Relaxed structures from a DFT study of Zn on Ga's site at the Ga core of the 30° Shockley partial in GaSb (F-43m)

They can include metastable forms and reference structures, such as a clean host or a free molecule. Learned potentials proposed many of the starting structures, and made any amorphous part.

The defect in the dipole's cell (Ga287Sb288Zn, charge +1), relaxed in r2SCAN:
576
Lattice="23.1983 -21.2788 1.0439 21.9976 21.2788 -0.9209 0 0 17.3492" pbc="T T T"
Sb 13.516 10.179 -0.387
Ga 16.041 11.059 -0.251
Ga 31.075 11.062 -0.305
Sb 18.604 6.637 -0.195
Sb 26.13 6.625 -0.155
Ga 21.112 7.515 -0.158
Ga 28.62 7.513 -0.215
Sb 21.082 10.169 -0.177
Sb 28.59 10.161 -0.222
Ga 23.587 11.049 -0.17
Sb 16.058 13.721 -0.229
Ga 26.087 14.589 -0.165
Sb 23.71 3.084 -0.067
Ga 18.672 3.985 -0.121
Ga 26.199 3.974 -0.096
Sb 23.588 13.705 -0.137
Ga 18.579 14.6 -0.149
Sb 26.117 17.244 -0.09
Sb 18.637 17.261 -0.065
Ga 21.162 18.148 -0.035
Sb 21.352 -0.449 0.085
Ga 16.462 0.45 0.063
Ga 23.845 0.433 0.073
Sb 14.018 -0.482 0.151
Ga 14.037 -3.144 0.304
Ga 29.077 -3.108 0.275
Sb 31.69 -7.52 0.433
Sb 34.244 -3.886 0.415
Ga 11.608 -6.824 0.499
Ga 34.194 -6.559 0.529
Sb 11.627 -4.212 0.507
Sb 9.079 -7.584 0.643
Ga 6.604 -3.131 0.77
Zn 36.761 -3.146 0.873
Sb 6.644 -0.454 0.929
Ga 4.207 0.478 1.039
Sb 37.106 -0.512 1.237
Sb 44.572 -0.462 1.181
Ga 42.091 0.44 1.241
Sb 4.565 3.119 1.299
Ga 7.122 3.985 1.371
Sb 7.179 6.646 1.477
Ga 37.383 4.106 1.563
Sb 37.371 6.734 1.634
Ga 34.899 0.726 1.724
Ga 9.717 7.495 1.692
Sb 12.361 3.043 1.83
Sb 34.872 3.316 1.789
Ga 32.366 7.557 1.814
Sb 32.347 10.198 1.837
Ga 12.255 11.1 1.753
Sb 14.811 6.634 1.864
Sb 29.887 6.647 1.948
Sb 17.308 10.175 1.931
Sb 10.364 -0.673 2.001
Ga 14.867 3.975 1.951
Ga 29.931 3.998 1.994
Sb 22.372 6.626 2.019
Ga 17.328 7.517 1.957
Ga 24.871 7.508 2.011
Sb 24.839 10.16 1.995
Ga 27.336 11.04 1.954
Ga 19.822 11.055 1.988
Sb 19.834 13.713 2.019
Sb 27.329 13.69 1.983
Ga 22.344 14.595 2.042
Sb 19.944 3.091 2.072
Sb 27.462 3.085 2.079
Ga 22.443 3.974 2.085
Sb 22.396 17.252 2.124
Ga 24.903 18.149 2.105
Sb 25.157 -0.454 2.234
Sb 32.628 -0.451 2.231
Ga 20.101 0.443 2.249
Ga 27.655 0.434 2.201
Ga 22.77 -17.265 2.339
Sb 17.613 -0.449 2.292
Ga 12.733 0.436 2.263
Sb 20.264 -18.17 2.365
Sb 22.835 -14.609 2.423
Ga 25.348 -13.725 2.437
Ga 22.837 -6.637 2.441
Sb 22.777 -3.983 2.375
Ga 17.756 -3.101 2.396
Ga 25.28 -3.107 2.384
Ga 17.872 -13.686 2.479
Sb 25.372 -11.066 2.471
Sb 17.862 -11.042 2.513
Ga 20.362 -10.166 2.468
Ga 27.888 -10.189 2.52
Sb 20.335 -7.515 2.454
Sb 27.884 -7.527 2.497
Ga 15.316 -6.658 2.533
Sb 15.274 -4.005 2.481
Sb 30.364 -3.98 2.491
Ga 32.898 -3.12 2.524
Ga 30.403 -6.648 2.576
Ga 10.335 -3.262 2.612
Sb 32.942 -11.104 2.686
Ga 12.85 -10.213 2.656
Sb 12.835 -7.574 2.691
Sb 35.477 -7.5 2.731
Ga 7.823 -6.712 2.825
Sb 7.84 -4.071 2.883
Ga 38.012 -6.642 2.984
Sb 38.04 -3.989 3.019
Ga 8.105 0.451 2.989
Ga 40.567 -3.148 3.165
Sb 3.043 -0.461 3.212
Ga 0.57 0.453 3.273
Sb 40.791 -0.468 3.38
Ga 38.337 0.521 3.402
Sb 8.432 3.065 3.526
Sb 38.54 3.162 3.716
Ga 36.127 7.565 3.836
Ga 10.999 3.88 3.922
Sb 10.995 6.57 3.894
Sb 13.516 10.176 3.949
Ga 33.582 4.111 3.988
Sb 33.617 6.737 3.985
Ga 13.515 7.498 4.006
Ga 31.09 11.06 4.022
Sb 18.598 6.628 4.142
Ga 28.626 7.523 4.121
Sb 28.596 10.172 4.112
Ga 16.04 11.054 4.091
Sb 16.058 13.717 4.114
Sb 16.153 3.089 4.163
Sb 31.163 3.124 4.184
Ga 18.667 3.974 4.219
Ga 26.2 3.975 4.239
Sb 26.137 6.627 4.177
Ga 21.108 7.51 4.179
Sb 21.084 10.166 4.158
Ga 23.59 11.05 4.167
Sb 23.601 13.707 4.197
Ga 18.578 14.597 4.191
Ga 26.104 14.595 4.169
Sb 26.154 17.253 4.242
Sb 23.714 3.086 4.264
Sb 18.638 17.258 4.277
Ga 21.155 18.149 4.307
Sb 21.398 -0.452 4.402
Sb 28.877 -0.465 4.418
Ga 16.296 0.445 4.43
Ga 23.884 0.436 4.384
Ga 31.343 0.484 4.369
Sb 23.998 -18.163 4.5
Ga 26.521 -17.263 4.519
Ga 21.512 -3.103 4.533
Sb 13.794 -0.477 4.544
Ga 19.05 -17.251 4.554
Sb 19.09 -14.597 4.635
Sb 26.594 -14.608 4.609
Ga 21.593 -13.714 4.6
Sb 21.604 -11.058 4.635
Ga 24.112 -10.179 4.636
Sb 24.094 -7.523 4.62
Ga 19.078 -6.643 4.625
Sb 19.02 -3.991 4.562
Sb 26.55 -3.993 4.578
Ga 14.011 -3.125 4.644
Ga 29.064 -3.12 4.625
Ga 29.119 -13.731 4.678
Sb 29.155 -11.068 4.703
Ga 16.609 -10.179 4.695
Sb 16.584 -7.531 4.687
Ga 26.607 -6.651 4.65
Sb 14.119 -11.082 4.79
Ga 31.681 -10.193 4.827
Sb 31.694 -7.516 4.775
Ga 11.546 -6.648 4.844
Sb 34.236 -3.915 4.786
Ga 34.219 -6.603 4.874
Sb 11.523 -3.979 4.858
Sb 9.072 -7.573 4.976
Ga 6.665 -3.145 5.099
Ga 36.809 -3.149 5.206
Sb 6.911 -0.479 5.206
Ga 4.41 0.45 5.329
Sb 44.478 -0.458 5.528
Sb 37.098 -0.471 5.569
Ga 41.994 0.453 5.592
Sb 4.594 3.107 5.625
Ga 7.137 3.977 5.69
Sb 7.191 6.641 5.801
Ga 37.372 4.096 5.93
Sb 37.365 6.726 5.995
Ga 9.724 7.492 6.023
Ga 34.849 0.705 6.1
Ga 12.258 11.085 6.094
Sb 12.323 3.023 6.187
Sb 34.863 3.299 6.154
Sb 14.8 6.616 6.206
Ga 32.355 7.568 6.179
Sb 32.343 10.206 6.178
Ga 14.849 3.95 6.296
Sb 29.876 6.653 6.289
Ga 17.321 7.502 6.296
Ga 24.874 7.505 6.345
Sb 17.309 10.161 6.266
Sb 24.84 10.156 6.33
Ga 19.824 11.046 6.323
Ga 27.336 11.035 6.292
Sb 27.325 13.684 6.326
Sb 19.95 3.089 6.405
Sb 27.444 3.086 6.421
Ga 22.448 3.972 6.421
Ga 29.911 4.006 6.356
Sb 22.376 6.624 6.353
Sb 19.842 13.705 6.35
Ga 22.352 14.593 6.372
Sb 22.41 17.252 6.449
Ga 24.916 18.156 6.428
Ga 20.127 0.441 6.543
Sb 17.647 -0.455 6.561
Sb 25.11 -0.46 6.581
Sb 32.587 -0.466 6.59
Ga 27.591 0.434 6.56
Sb 20.247 -18.165 6.712
Ga 22.759 -17.264 6.679
Sb 22.768 -3.989 6.717
Ga 17.757 -3.106 6.719
Ga 25.269 -3.112 6.725
Sb 22.827 -14.609 6.762
Ga 17.867 -13.694 6.823
Ga 25.339 -13.72 6.776
Sb 25.368 -11.063 6.809
Ga 20.357 -10.17 6.81
Sb 20.328 -7.519 6.798
Sb 27.88 -7.529 6.836
Ga 22.831 -6.642 6.783
Sb 15.276 -4.01 6.8
Sb 30.361 -3.989 6.834
Ga 12.572 0.42 6.764
Sb 17.857 -11.048 6.857
Ga 27.886 -10.19 6.861
Ga 15.321 -6.662 6.857
Ga 30.401 -6.655 6.92
Ga 32.895 -3.125 6.907
Sb 32.943 -11.107 7.024
Ga 12.849 -10.219 6.958
Sb 12.838 -7.58 6.954
Sb 35.473 -7.515 7.089
Ga 10.307 -3.258 7.136
Ga 7.818 -6.724 7.169
Ga 38.001 -6.656 7.319
Sb 7.818 -4.086 7.255
Sb 38.037 -3.984 7.423
Ga 40.583 -3.126 7.497
Sb 3.089 -0.452 7.466
Ga 0.609 0.455 7.539
Ga 7.939 0.477 7.492
Sb 10.292 -0.667 7.749
Sb 40.728 -0.454 7.754
Ga 38.239 0.491 7.881
Sb 8.395 3.088 7.882
Sb 38.515 3.144 8.082
Sb 10.986 6.577 8.236
Ga 36.108 7.586 8.189
Ga 10.978 3.892 8.271
Sb 33.612 6.714 8.33
Ga 13.511 7.495 8.345
Sb 13.518 10.172 8.29
Ga 33.593 4.075 8.381
Ga 16.043 11.049 8.42
Ga 31.075 11.062 8.359
Sb 16.068 13.714 8.442
Sb 16.173 3.085 8.499
Sb 31.153 3.125 8.524
Sb 18.608 6.63 8.478
Sb 26.127 6.624 8.518
Ga 21.116 7.511 8.515
Ga 28.617 7.514 8.469
Sb 21.087 10.165 8.495
Sb 28.589 10.162 8.452
Ga 23.591 11.046 8.503
Sb 23.593 13.702 8.534
Ga 18.591 14.592 8.52
Ga 26.091 14.588 8.506
Sb 23.706 3.083 8.606
Ga 18.676 3.979 8.553
Ga 26.194 3.973 8.588
Sb 26.121 17.243 8.581
Sb 18.655 17.252 8.602
Ga 21.177 18.151 8.633
Sb 28.845 -0.466 8.742
Ga 16.466 0.449 8.737
Ga 23.84 0.432 8.735
Ga 31.297 0.484 8.712
Sb 24.008 -18.164 8.827
Ga 26.531 -17.267 8.843
Sb 14.021 -0.483 8.826
Sb 21.349 -0.451 8.751
Ga 19.028 -17.261 8.903
Sb 26.599 -14.611 8.937
Ga 21.585 -13.721 8.941
Sb 19.004 -3.986 8.902
Sb 26.545 -3.997 8.914
Ga 21.497 -3.102 8.871
Sb 19.081 -14.606 8.98
Ga 29.127 -13.742 9.009
Sb 21.602 -11.065 8.974
Sb 29.156 -11.076 9.039
Ga 16.596 -10.176 9.036
Ga 24.109 -10.184 8.976
Sb 16.568 -7.527 9.028
Sb 24.092 -7.529 8.958
Ga 26.603 -6.654 8.989
Ga 19.064 -6.639 8.965
Ga 14.037 -3.144 8.978
Ga 29.055 -3.118 8.967
Sb 14.095 -11.049 9.132
Sb 31.69 -7.519 9.12
Ga 31.681 -10.197 9.167
Ga 11.609 -6.825 9.172
Ga 34.212 -6.598 9.225
Sb 11.627 -4.212 9.18
Sb 34.231 -3.91 9.153
Sb 9.079 -7.584 9.31
Ga 6.608 -3.131 9.441
Ga 36.78 -3.048 9.591
Sb 6.646 -0.454 9.597
Ga 4.209 0.479 9.704
Sb 44.572 -0.458 9.83
Ga 42.091 0.448 9.89
Sb 36.914 -0.393 10.038
Sb 4.567 3.118 9.971
Ga 7.123 3.984 10.045
Sb 7.18 6.645 10.151
Ga 37.315 4.07 10.292
Sb 37.357 6.705 10.329
Ga 9.717 7.492 10.368
Ga 12.258 11.084 10.433
Sb 12.361 3.042 10.505
Sb 34.833 3.227 10.523
Sb 14.813 6.631 10.539
Ga 32.344 7.591 10.501
Sb 32.337 10.223 10.51
Ga 14.868 3.973 10.625
Sb 29.878 6.645 10.629
Ga 17.332 7.51 10.629
Sb 17.314 10.167 10.6
Ga 27.336 11.042 10.63
Sb 10.363 -0.674 10.675
Sb 19.945 3.09 10.748
Ga 29.928 3.993 10.718
Sb 22.374 6.625 10.695
Ga 24.873 7.506 10.688
Sb 24.84 10.159 10.67
Ga 19.827 11.05 10.659
Sb 19.842 13.707 10.691
Sb 27.329 13.692 10.658
Ga 22.351 14.594 10.712
Sb 27.452 3.087 10.762
Ga 22.444 3.972 10.763
Sb 22.404 17.251 10.793
Ga 24.909 18.149 10.775
Sb 25.112 -0.46 10.912
Sb 32.511 -0.451 10.879
Ga 12.734 0.435 10.937
Ga 20.108 0.443 10.924
Ga 27.59 0.435 10.897
Sb 20.262 -18.168 11.042
Ga 22.768 -17.266 11.011
Sb 22.765 -3.99 11.05
Sb 17.619 -0.448 10.966
Sb 22.834 -14.612 11.097
Ga 25.346 -13.728 11.111
Sb 25.368 -11.071 11.146
Ga 20.354 -10.174 11.144
Sb 20.328 -7.522 11.129
Ga 22.829 -6.643 11.117
Ga 17.757 -3.1 11.071
Ga 25.265 -3.112 11.061
Ga 17.853 -13.7 11.163
Sb 17.854 -11.053 11.191
Ga 27.884 -10.195 11.196
Sb 27.874 -7.536 11.173
Ga 15.316 -6.655 11.208
Sb 15.275 -4.003 11.156
Sb 30.346 -3.994 11.172
Ga 32.856 -3.079 11.243
Ga 12.847 -10.207 11.336
Ga 30.39 -6.655 11.261
Ga 10.335 -3.262 11.286
Ga 34.807 0.706 11.34
Sb 32.942 -11.107 11.364
Sb 12.835 -7.569 11.366
Sb 35.479 -7.516 11.427
Ga 7.823 -6.713 11.496
Ga 38.013 -6.665 11.646
Sb 7.84 -4.07 11.556
Sb 38.068 -4.002 11.723
Ga 8.101 0.45 11.663
Ga 40.615 -3.136 11.826
Sb 3.047 -0.461 11.875
Ga 0.576 0.454 11.931
Sb 40.881 -0.476 12.048
Ga 38.418 0.399 12.13
Sb 8.43 3.063 12.201
Sb 38.545 3.089 12.389
Ga 36.11 7.575 12.515
Ga 10.998 3.878 12.597
Sb 10.995 6.568 12.569
Sb 13.518 10.171 12.629
Ga 33.621 4.179 12.678
Sb 33.592 6.785 12.662
Ga 13.515 7.494 12.682
Ga 31.084 11.073 12.701
Sb 16.154 3.089 12.839
Sb 18.599 6.629 12.818
Ga 28.625 7.526 12.801
Sb 21.084 10.167 12.835
Sb 28.594 10.175 12.79
Ga 16.043 11.046 12.755
Ga 23.59 11.051 12.842
Sb 16.067 13.705 12.778
Ga 26.103 14.596 12.844
Sb 23.712 3.086 12.945
Sb 31.209 3.092 12.855
Ga 18.668 3.974 12.895
Ga 26.199 3.975 12.924
Sb 26.136 6.628 12.857
Ga 21.109 7.511 12.855
Sb 23.6 13.708 12.873
Ga 18.585 14.589 12.861
Sb 18.65 17.246 12.949
Sb 26.151 17.255 12.918
Ga 21.164 18.144 12.974
Sb 21.396 -0.451 13.088
Sb 28.811 -0.462 13.098
Ga 16.299 0.446 13.105
Ga 23.88 0.437 13.078
Ga 31.278 0.413 13.052
Sb 24.001 -18.163 13.17
Ga 19.027 -17.265 13.23
Ga 26.523 -17.263 13.191
Sb 19.02 -3.989 13.238
Sb 26.535 -4.001 13.249
Ga 21.511 -3.102 13.211
Sb 13.796 -0.475 13.219
Sb 19.088 -14.609 13.309
Sb 26.597 -14.607 13.283
Ga 21.589 -13.721 13.274
Sb 21.601 -11.065 13.309
Ga 24.107 -10.184 13.31
Sb 24.087 -7.529 13.294
Ga 26.597 -6.657 13.325
Ga 19.079 -6.641 13.3
Ga 14.011 -3.122 13.319
Ga 29.038 -3.111 13.299
Ga 29.121 -13.73 13.353
Sb 29.157 -11.066 13.378
Ga 16.608 -10.173 13.371
Sb 16.585 -7.526 13.362
Sb 14.121 -11.074 13.465
Ga 31.683 -10.187 13.504
Sb 31.7 -7.51 13.451
Ga 11.545 -6.642 13.52
Sb 11.523 -3.975 13.533
Sb 34.251 -3.886 13.466
Ga 34.222 -6.575 13.556
Sb 9.069 -7.563 13.653
Ga 6.664 -3.147 13.775
Ga 36.843 -3.118 13.912
Sb 6.905 -0.48 13.881
Ga 34.91 0.689 13.868
Ga 4.402 0.45 14.005
Sb 44.527 -0.465 14.199
Sb 37.202 -0.479 14.312
Ga 42.061 0.448 14.265
Sb 4.591 3.107 14.3
Ga 7.135 3.976 14.364
Sb 7.19 6.64 14.476
Ga 37.353 4.081 14.567
Sb 34.89 3.199 14.75
Sb 37.37 6.714 14.653
Ga 9.723 7.494 14.697
Ga 12.256 11.098 14.767
Sb 12.322 3.024 14.862
Sb 14.799 6.616 14.883
Ga 32.344 7.598 14.851
Sb 17.306 10.167 14.942
Sb 32.338 10.228 14.859
Ga 14.848 3.951 14.971
Ga 29.936 3.992 14.993
Sb 22.375 6.627 15.031
Sb 29.88 6.646 14.962
Ga 17.32 7.507 14.97
Ga 24.873 7.507 15.022
Sb 24.838 10.159 15.008
Ga 19.821 11.049 14.999
Ga 27.334 11.039 14.969
Sb 19.837 13.708 15.032
Sb 27.322 13.687 15.003
Ga 22.348 14.595 15.049
Sb 32.767 -0.399 15.134
Sb 19.949 3.092 15.084
Sb 27.46 3.087 15.098
Ga 22.446 3.974 15.099
Sb 22.403 17.252 15.129
Ga 24.91 18.156 15.106
Sb 17.647 -0.453 15.24
Ga 20.127 0.444 15.227
Sb 25.117 -0.456 15.278
Ga 27.6 0.436 15.261
Sb 20.259 -18.165 15.378
Ga 22.764 -17.262 15.351
Sb 22.833 -14.607 15.435
Ga 25.342 -13.717 15.45
Sb 22.77 -3.987 15.394
Ga 17.759 -3.104 15.396
Ga 25.272 -3.109 15.402
Ga 12.57 0.421 15.438
Ga 17.865 -13.693 15.491
Sb 25.37 -11.061 15.482
Sb 17.86 -11.047 15.529
Ga 20.359 -10.169 15.484
Ga 27.887 -10.184 15.534
Sb 20.33 -7.517 15.473
Sb 27.885 -7.523 15.506
Ga 15.322 -6.658 15.532
Ga 22.832 -6.64 15.459
Sb 15.278 -4.007 15.475
Sb 30.368 -3.969 15.484
Ga 12.849 -10.209 15.63
Sb 12.839 -7.572 15.629
Ga 30.403 -6.636 15.588
Ga 32.883 -3.051 15.56
Sb 32.944 -11.106 15.698
Sb 35.479 -7.504 15.762
Ga 7.816 -6.723 15.85
Ga 10.305 -3.257 15.813
Sb 7.816 -4.085 15.934
Ga 38.018 -6.651 15.974
Sb 38.041 -4.012 16.099
Ga 40.57 -3.15 16.158
Sb 3.091 -0.453 16.151
Ga 0.611 0.453 16.232
Ga 7.933 0.476 16.168
Sb 10.288 -0.666 16.424
Sb 40.826 -0.478 16.418
Ga 38.383 0.5 16.497
Sb 8.392 3.087 16.557
Sb 38.546 3.153 16.711
Ga 36.118 7.594 16.835
Ga 10.976 3.893 16.946
Ga 33.626 4.068 16.927
Sb 10.985 6.578 16.91
Sb 33.628 6.71 16.972
Ga 13.509 7.501 17.019
Sb 16.171 3.086 17.175
Sb 31.189 3.123 17.175
Ga 31.451 0.481 17.289
Sb 28.953 -0.452 17.405
Sb 24.007 -18.164 17.503
Ga 26.529 -17.267 17.519
Ga 21.502 -3.1 17.548
Ga 19.047 -17.25 17.568
Sb 19.094 -14.596 17.645
Sb 26.599 -14.611 17.612
Ga 21.595 -13.713 17.613
Sb 21.61 -11.058 17.647
Ga 24.116 -10.176 17.649
Sb 24.102 -7.52 17.631
Ga 19.067 -6.636 17.639
Sb 19.007 -3.983 17.577
Sb 26.562 -3.985 17.586
Ga 29.125 -13.742 17.683
Sb 29.155 -11.076 17.712
Ga 16.601 -10.172 17.706
Sb 16.571 -7.523 17.702
Ga 26.614 -6.643 17.66
Sb 14.099 -11.043 17.799
Ga 31.677 -10.195 17.838
